DFT results

mTASK gives zinc(II) selenide (sheared by +3.6% between the [110] and [001] axes) a theoretical bandgap of 2.84 eV. Experiment gives unstrained ZnSe (F-43m) a band gap of 2.69 eV (bulk, UV-Vis absorption). MACE-MPA-0 (machine-learned potential) predicts that cubic In6AlGaPtO8 (F-43m, cubic) has a volume per atom of 15.2 Å3/atom. optPBE-vdW gives monoclinic As4Se5 (P21/m, monoclinic) a CBM effective mass of 0.49 m₀. SevenNet-0 (machine-learned potential) gives MnCo2Pt5 (Cmmm) a lowest zone-center optical phonon frequency (negative if imaginary) of 37.51 cm-1. MS-PBEl predicts that cubic intermetallic PtAg3 (Pm-3m, cubic) has a theoretical bandgap of 0.00 eV. DFT (PBEsol) gives monoclinic Si3C2Ge (Cm, monoclinic) ((001) in-plane biaxial strain of -0.75%) a longest C bond length in the first coordination shell of 2.038 angstrom and a (001) out-of-plane strain of 0.572 %. PBEsol+DMFT predicts that LiVIrAl (F-43m) has a theoretical bandgap of 0.00 eV. hybrid DFT (HSE06) gives rhombohedral B7As3Sb4 (R3, rhombohedral) (ε_biax = -3.6% in the (0001) plane, all other strains zero) a theoretical direct gap E_g,dir of 2.339 eV, a direction-averaged hole mass m_h (harmonic mean) of 0.238 m₀ and an average in-plane stress (tensile positive) of -14.20 GPa. DFT (PBEsol) predicts that Sr3SnS4 (Pm-3m) has a lowest zone-center optical phonon frequency (negative if imaginary) of -106.8 cm-1. optB88-vdW gives orthorhombic KNi2Sb2P2 (Immm, orthorhombic) a DOS near E_F (about ±0.2 eV) of 0.429 states/eV per atom. HSEsol gives monoclinic intermetallic WCr10 (C2/m, monoclinic) a DOS near E_F (about ±0.4 eV) of 0.444 states/eV per atom. DFT (PBEsol) gives orthorhombic intermetallic Mn2Fe2Pd3 (Imm2, orthorhombic) (sheared by +4.5% between the [100] and [010] axes) (remark: doubtful) a theoretical bandgap of 0.00 eV.